- SiH₃CH₃ on Si-precovered (13.7 nm⁻²), Si-terminated NbSi₂(101̄2), simulation cell of 1.53 nm² in the surface plane: rev-vdW-DF2 (remark: the layer has a lower arrangement that the search missed) C–H bond length in the adsorbate 1.10 Å, C–Si bond length in the adsorbate 1.88 Å, longest silicon-hydrogen bond length in the adsorbate 1.50 Å